Calculated properties

Task: estimate the r2SCAN+rVV10 result for Y4AgTeSe2 in P2/m.
Answer: Ag 4d partial density of states at the Fermi level per eV per Ag atom 0.040, Y 4d partial density of states at the Fermi level per eV per Y atom 0.87, Te 5s partial density of states at the Fermi level per eV per Te atom 0.006, Te 5p partial density of states at the Fermi level per eV per Te atom 0.097 and Se 4p partial density of states at the Fermi level per eV per Se atom 0.092